DFT results

At the DFT-PBEsol level, the band of the S-H stretch of SH bonded to Hf (one mode per cell) at the reacting site after the step O-HfBr3* + H2S → O-HfBr2(SH)* + HBr (earlier: HfBr4 binds at O-H and loses Br as HBr) on α-cristobalite SiO2(101) with 4.9 single silanols per nm² (1.6 nm² cell) (remark: such values missed their lab check in r2SCAN+rVV10; the product may have lower forms) shows a band position (harmonic approximation) of 2577 cm^-1.